[transition-state theory on HSE06-D3(BJ)//r2SCAN+rVV10] a-SiO2 slab with 4.1 surface OH per nm², reaction O-H* + MoCl5 → O-MoCl4* + HCl at a full inhibitor layer of trimethoxy(phenyl)silane (bound by SiPh(OMe)3 + H* → SiC8H11O2* + CH4O; 2.1 per nm²), at a gas pressure of 10 Pa, in a 1.45 nm² simulation cell (remark: not checked against measurements; an unconfirmed saddle; one patch of a glass that a learned potential made; the slab has a lower form; with estimated vibrations): Arrhenius activation energy of the reaction from the adsorbed state at 400 °C = 0.87 eV, log10 of the first-order rate constant for reaction of the adsorbed species, in s⁻¹, at 400 °C = 5.3, log10 of the probability of reaction per gas-surface collision at 400 °C = -6.3
[rev-vdW-DF2] bond-breaking step that turns adsorbed Al(CH3)Cl into adsorbed Al(CH3) plus chlorine adatom on Al/Ni-terminated NiAl(110) (remark: this method puts whole depositions too far uphill): reaction energy with each species adsorbed separately = 0.40 eV